DFT results

the gas-phase dissociation BiOF → BiO + F was studied in CCSD(T)//ωB97X-D3(BJ) (remark: not checked against measurements), where its D_0 equals 3.94 eV.
Within r2SCAN-D4//ωB97X-D3(BJ), the dissociation of MoCl₅(NH₂) into MoCl₄(NH₂) and Cl in the gas phase (remark: not checked against measurements) is found to have a D_0 of 1.43 eV.